DFT results

Fr4RbBr5 in Immm, (100) surface, 10.2 Å film by HSE06 -> mean distance to the nearest neighbour 3.527 Å, distance between the film's outermost nuclei 7.744 Å, shortest distance between two atoms 3.334 Å
Y₂Rh₂Au in P4/mbm, No. 127, (100) facet, film thickness 10.7 Å by r2SCAN -> mean distance to the nearest neighbour 2.750 Å, distance between the film's outermost nuclei 9.496 Å, shortest distance between two atoms 2.665 Å
EuCoGe₃ in I4mm, No. 107, (100) facet, film thickness 8.5 Å by PBEsol -> mean distance to the nearest neighbour 2.437 Å, distance between the film's outermost nuclei 6.544 Å, shortest distance between two atoms 2.256 Å
GeP in P-3m1, sheet, 3 layers by rev-vdW-DF2 -> mean distance to the nearest neighbour 2.369 Å, height between the outermost atoms 18.70 Å, mean spacing of the layers 7.060 Å
AgCuNiSn in Ama2, (010) surface, 4.5 Å film by r2SCAN -> mean distance to the nearest neighbour 2.554 Å, distance between the film's outermost nuclei 3.219 Å, shortest distance between two atoms 2.524 Å
CoPt₃Ni₃ in R3m, No. 160, (112̄0) facet, film thickness 5.3 Å by PBEsol -> mean distance to the nearest neighbour 2.409 Å, distance between the film's outermost nuclei 4.036 Å, shortest distance between two atoms 2.307 Å
FeCoAl₂ in Fm3̄m, No. 225, (110) facet, film thickness 4.0 Å by PBEsol -> mean distance to the nearest neighbour 2.500 Å, distance between the film's outermost nuclei 2.682 Å, shortest distance between two atoms 2.486 Å
MnTe₂ in Pa3̄, No. 205, (001) facet, film thickness 6.3 Å by PBEsol -> mean distance to the nearest neighbour 2.569 Å, distance between the film's outermost nuclei 5.260 Å, shortest distance between two atoms 2.557 Å
Fe₅CoPt₄ in Pmmm, No. 47, (110) facet, film thickness 8.6 Å by PBEsol -> mean distance to the nearest neighbour 2.536 Å, distance between the film's outermost nuclei 6.537 Å, shortest distance between two atoms 2.396 Å
VCr₂ in Cmcm, No. 63, (010) facet, film thickness 12.2 Å by r2SCAN -> mean distance to the nearest neighbour 2.412 Å, distance between the film's outermost nuclei 10.15 Å, shortest distance between two atoms 2.336 Å
La3NiIn3Ge2 in P-62m, (10-10) surface, 6.5 Å film by r2SCAN -> mean distance to the nearest neighbour 2.875 Å, distance between the film's outermost nuclei 5.083 Å, shortest distance between two atoms 2.780 Å
Si₄CGe₃ in P3m1, No. 156, (112̄0) facet, film thickness 9.2 Å by r2SCAN -> mean distance to the nearest neighbour 2.186 Å, distance between the film's outermost nuclei 8.562 Å, shortest distance between two atoms 1.781 Å
Mg₅La₂Sc in I4/mmm, No. 139, (100) facet, film thickness 7.5 Å by r2SCAN -> mean distance to the nearest neighbour 3.103 Å, shortest distance between two atoms 2.962 Å
CoPt2Ni3 in P-3m1, (10-10) surface, 6.8 Å film by r2SCAN -> mean distance to the nearest neighbour 2.475 Å, distance between the film's outermost nuclei 6.116 Å, shortest distance between two atoms 2.395 Å
Hg₃STe₂ in Cmc2₁, No. 36, (100) facet, film thickness 6.7 Å by r2SCAN -> mean distance to the nearest neighbour 2.662 Å, distance between the film's outermost nuclei 4.847 Å, shortest distance between two atoms 2.570 Å
Ti₃Ru₄Zn in R3̄m, No. 166, (112̄0) facet, film thickness 4.3 Å by r2SCAN -> mean distance to the nearest neighbour 2.471 Å, distance between the film's outermost nuclei 2.429 Å, shortest distance between two atoms 2.406 Å
SnTiNb₂S₈ in C2, No. 5 by r2SCAN+D3(BJ) (remark: doubtful: the cells may differ in a second way, such as a distortion that only some of them made, so their differences needn't come from the stated change) -> mean distance to the nearest neighbour 2.448 Å
KAu3Sn3 in Pmmn, (100) surface, 4.7 Å film by r2SCAN -> mean distance to the nearest neighbour 2.778 Å, distance between the film's outermost nuclei 3.895 Å, shortest distance between two atoms 2.659 Å
FePtCu₂ in P4mm, No. 99, (110) facet, film thickness 5.7 Å by PBEsol -> mean distance to the nearest neighbour 2.480 Å, distance between the film's outermost nuclei 3.874 Å, shortest distance between two atoms 2.426 Å
Ni₃Cu₇ in C2/m, No. 12, (010) facet, film thickness 5.3 Å by r2SCAN -> mean distance to the nearest neighbour 2.460 Å, distance between the film's outermost nuclei 3.582 Å, shortest distance between two atoms 2.435 Å
MgGa2Al2 in I4/mmm, (100) surface, 4.1 Å film by r2SCAN -> mean distance to the nearest neighbour 2.623 Å, distance between the film's outermost nuclei 2.455 Å, shortest distance between two atoms 2.538 Å
Au₅Ag₄Ge in P4/mmm, No. 123, (101) facet, film thickness 5.7 Å by r2SCAN -> mean distance to the nearest neighbour 2.773 Å, distance between the film's outermost nuclei 5.714 Å, shortest distance between two atoms 2.646 Å
MgBe₂N₂ in P3̄m1, No. 164, (101̄1) facet, film thickness 11.4 Å by HSE06 -> mean distance to the nearest neighbour 1.821 Å, distance between the film's outermost nuclei 9.947 Å, shortest distance between two atoms 1.679 Å
Ba₂HgSbBi in Cmc2₁, No. 36, (100) facet, film thickness 9.8 Å by r2SCAN -> mean distance to the nearest neighbour 3.081 Å, distance between the film's outermost nuclei 8.425 Å, shortest distance between two atoms 2.720 Å